* scandium gallium nitride (Sc2GaN3) (#36), (100)-oriented surface, 10.7 Å slab: PET-OMat-S (machine-learned potential) E_surf 1.41 J/m^2
* chalcopyrite CuInSe2(110) (#122), 8.3 Å slab: PET-OMAD-S (machine-learned potential) E_surf 0.37 J/m^2
* α-Sc(10-10), 14.4 Å slab: DFT (PBE) E_surf 1.20 J/m^2
* hafnium titanium silicide (HfTiSi4) (#22), (110)-oriented surface, 4.3 Å slab: PET-MAD-S 1.6 (machine-learned potential) E_surf 2.03 J/m^2